Mn3Ni12Sb (P4/mmm), (001) surface by PET-MAD, on structures that it relaxed and DFT didn't (remark: on (001), with the saddle 0.03 eV below the gas) -> dissociative adsorption barrier of gas-phase H₂ (MLIP, on MLIP-relaxed structures) 0.00 eV
Tl3Mo15Se19 (P21/m), (001) surface by PET-MAD, on structures that it relaxed and DFT didn't (remark: on (001), next to Mo and Se) -> dissociative adsorption barrier of gas-phase H₂ (MLIP, on MLIP-relaxed structures) 0.25 eV, MLIP activation barrier Ea for dissociation of adsorbed H₂ at MLIP-optimized geometries 0.46 eV, MLIP transition-state energy for H₂ dissociation on MLIP-relaxed structures 0.25 eV, co-adsorption energy of neighbouring H₂ fragments from a machine-learning interatomic potential at its own optimised geometries 0.25 eV
LuO₂Se₃U₂ (0 0 1) (I4/mmm) by PET-MAD, on structures that it relaxed and DFT didn't (remark: on the LuSe side of (001), next to Lu) -> dissociative adsorption barrier of gas-phase H₂ (MLIP, on MLIP-relaxed structures) 0.525 eV, MLIP transition-state energy for H₂ dissociation on MLIP-relaxed structures 0.52 eV, co-adsorption energy of neighbouring H₂ fragments from a machine-learning interatomic potential at its own optimised geometries -1.50 eV
AuFePd₂ (0 0 1) (P4/mmm) by PET-MAD, on structures that it relaxed and DFT didn't (remark: on the Pd side of (001), next to Pd) -> dissociative adsorption barrier of gas-phase H₂ (MLIP, on MLIP-relaxed structures) 0.20 eV, MLIP transition-state energy for H₂ dissociation on MLIP-relaxed structures 0.20 eV, co-adsorption energy of neighbouring H₂ fragments from a machine-learning interatomic potential at its own optimised geometries -0.21 eV